Computed values

At the r²SCAN level, Ti2AlN MAX phase (+0.5% biaxial strain parallel to (0001)) shows a mean density of states in a window of roughly ±0.2 eV centred on EF of 0.454 states/eV per atom, an E_strained − E_unstrained of 0.688 meV/atom and a ⟨σ∥⟩ (tension positive) of 1.735 GPa.

According to DD-r²SCANH, GaAl5P5As (Cm, no. 8) has a calculated bandgap of 2.44 eV.

According to AM05, Cu2HgSnTe2Se2 (Fmm2, no. 42) has a mean density of states in a window of roughly ±0.4 eV centred on EF of 0.182 states/eV per atom and an excess enthalpy over a mechanical mixture of I-42m Cu2HgSnTe4 and I-42m Cu2HgSnSe4 of 15.51 meV/atom.

According to GFN1-xTB (tight binding), InGa5As6 (P3m1) has an elastic stiffness c44 of 20.85 GPa, a Voigt-Reuss-Hill Poisson ratio ν_VRH of 0.299, an estimated Vickers hardness (empirical correlation) of 4.125 GPa, a longitudinal wave velocity of the polycrystalline aggregate of 4.268 km s⁻¹, a transverse elastic wave velocity in the polycrystal of 2.287 km s⁻¹ and a θD from elastic constants of 262.9 K.

At the r²SCAN level, monoclinic Cu2SiS3 (Cc, no. 9) (+3% biaxial strain parallel to (001)) shows a d_max from Si to its first coordination shell of 2.259 Å and a perpendicular strain ε⊥ along the (001) normal of -1.848 %.

According to r²SCAN+SOC, In3PAsSb (Cm, no. 8) has a formation energy from the elements of -0.30 eV/atom.

At the r²SCAN level, HfAgGa (Amm2, no. 38) shows a formation energy from the elements of -0.26 eV/atom.

At the r²SCAN level, In4GaSb3As2 (R3m, no. 160) shows a calculated bandgap of 0.00 eV.

At the r²SCAN level, Ga3AlAs3Sb (R3m) shows a cell volume per atom of 24.3 Å³ per atom.

At the r²SCAN level, CmPt2 (Fd-3m, no. 227) (remark: without LO-TO splitting) shows a top zone-centre optical mode of 219 cm-1.

At the rigid-ion Morse (force field) level, pseudowollastonite-type strontium metasilicate (-0.8% biaxial strain parallel to (100)) shows a minimum optical phonon frequency ω_min at the Γ point (imaginary modes negative) of 67.15 cm-1.

At the HSE level, Nb3Pd2 (I4/mmm, no. 139) (remark: without LO-TO splitting) shows a top zone-centre optical mode of 243 cm-1.

According to r²SCAN+SOC, Cu2ZnCl4 (P-42m, no. 111) has a formation energy from the elements of -0.91 eV/atom.

At the HSE level, K3LuNb2O8 (P-3m1) shows a calculated direct gap Eg,dir of 6.071 eV.

According to r²SCAN, KCdCl2Br (P4/mmm, no. 123) has a cell volume per atom of 29.6 Å³ per atom.

At the r²SCAN level, MgZnS2 (I-42d, no. 122) (under 3 GPa pressure) shows a calculated bandgap of 3.59 eV.

According to GGA-PBEsol, LaNiZn4 (P-6m2) has a room-temperature resistivity of 31.1 μΩ·cm.

According to WC, ditungsten boride (I4/mcm, no. 140) (uniaxial strain ε = +4.5% along [100]) has a mean density of states in a window of roughly ±0.2 eV centred on EF of 0.582 states/eV per atom.

According to r²SCAN, Sc5AgS8 (F-43m, no. 216) has an effective mass of electrons of 0.67 m_0.

According to r²SCAN, CsKPdO2 (C2/m, no. 12) has a minimum optical phonon frequency ω_min at the Γ point (imaginary modes negative) of 53.69 cm-1.

At the HSE level, MoZn2Al (P4/mmm, no. 123) (applied [100]–[001] shear of +4.5%) (remark: without LO-TO splitting) shows a top zone-centre optical mode of 338 cm-1.

At the r²SCAN level, Ti3Pt (Pm-3n) (+1.5% shear strain between [001] and [110]) shows a mean nearest-neighbor separation of 2.581 Å, a shortest Ti–neighbor distance in the first coordination shell of 2.511 Å and a d_max from Ti to its first coordination shell of 3.092 Å.

At the HSE06+BSE level, strontium dialuminate (C2/c, no. 15) shows a n at 589 nm including e–h interaction of 1.717. In experiments on SrAl4O7 (C2/c), the refractive index is 1.64 (at 589 nm, greatest principal value).

At the HSE level, ZrCu2Ga (P4/mmm, no. 123) shows a calculated bandgap of 0.00 eV.